Computed values

Formula & Symmetry & Case & Method & Cell length a [Å] & Unit-cell edge length b [Å] & Cell parameter along the c axis [Å] & Average bond length at the dopant site (6 nearest neighbors) [Å] & Volumetric strain based on volume per atom [%] \\
\hline
triclinic CuF$_{6}$Sn & P$\bar{1}$ & lead on the tin site, 1-in-4 replacement & PBEsol & 5.158 & 5.222 & 5.452 & 2.111 & 1.714 \\